First-principles data

O vacancy near the amorphous HfO2/amorphous InGaZn4O7 interface, interface 1, depth 2.7 Å into a-InGaZn4O7, CN(Ga) = 1, CN(Zn) = 3, Fermi energy at the a-InGaZn4O7 VBM, molecular O2 as reference / DFT (r2SCAN) (remark: one site in one model; includes a wider rearrangement of the stack; not converged with the cell's size; a lower structure may be missing; not checked against measurements) / formation energy (charge +2): 0.22 eV
amorphous SiO2 with 4.1 OH/nm², reaction O-SiCl3* + H2O → O-SiCl2(OH)* + HCl (co-reactant's ligand exchange; following O-H* + SiCl4 → O-SiCl3* + HCl; the grafted Si is bonded to one O of the surface), cell cross-section 1.45 nm² parallel to the surface / ωB97M-V//r²SCAN+rVV10 with a CCSD(T) cluster correction (remark: r2SCAN+rVV10 missed its lab check on barriers; a higher saddle may lie on the way; one patch of a glass that a learned potential made) / activation barrier (from the adsorbed state): 0.95 eV / transition-state energy (relative to the separated reactants): 0.44 eV / reverse barrier (from the adsorbed products): 0.93 eV